{"compound": "Mn5GeB2", "space_group": "I4/mcm, tetragonal", "method": "DFT-r2SCAN", "density [g/cm³]": 7.15, "energy above competing phases [meV/atom]": 53, "cohesive energy [eV/atom]": 4.31, "states at Fermi level [per eV per atom]": 0.57}
{"compound": "Ni3Pt5 intermetallic", "space_group": "P-1, triclinic", "method": "DFT-r2SCAN", "density [g/cm³]": 17.21, "energy above competing phases [meV/atom]": 55, "cohesive energy [eV/atom]": 5.37, "states at Fermi level [per eV per atom]": 0.73}
{"compound": "CoSiTe", "space_group": "P21/c, monoclinic", "method": "r2SCAN+rVV10", "density [g/cm³]": 7.04, "energy above competing phases [meV/atom]": 163, "cohesive energy [eV/atom]": 4.26}
{"compound": "famatinite-type Cu3AsSe4", "method": "DFT-r2SCAN", "density [g/cm³]": 5.64, "energy above competing phases [meV/atom]": -8, "cohesive energy [eV/atom]": 3.28, "states at Fermi level [per eV per atom]": 0.25, "measured": "density = 5.61 g/cm³"}
{"compound": "Na2BaMg(PO4)2", "space_group": "P-3, trigonal", "method": "DFT-r2SCAN", "density [g/cm³]": 3.90, "energy above competing phases [meV/atom]": -28, "cohesive energy [eV/atom]": 5.34}
{"compound": "TaNbAuC (tantalum niobium gold carbide)", "space_group": "R-3m, rhombohedral", "method": "DFT-r2SCAN", "density [g/cm³]": 13.39, "energy above competing phases [meV/atom]": 27, "cohesive energy [eV/atom]": 6.83, "states at Fermi level [per eV per atom]": 0.38}
{"compound": "SmZr2N3", "space_group": "P-3m1", "method": "DFT-r2SCAN", "density [g/cm³]": 7.88, "energy above competing phases [meV/atom]": 10, "states at Fermi level [per eV per atom]": 0.27}
{"compound": "BePtBr6 (beryllium platinum bromide)", "space_group": "Cm, monoclinic", "method": "DFT-r2SCAN", "density [g/cm³]": 4.57, "energy above competing phases [meV/atom]": 78, "cohesive energy [eV/atom]": 2.75}